Simulation summary

At the DFT (r2SCAN) level, Ca3 Pt4 Si4 [Immm, #71] shows an interband ε2 (0.5 eV) of 78, an interband ε2 (0.75 eV) of 54, an interband ε2 (1 eV) of 34, an interband ε2 (1.25 eV) of 24, an interband ε2 (1.5 eV) of 18 and an interband ε2 (2 eV) of 10.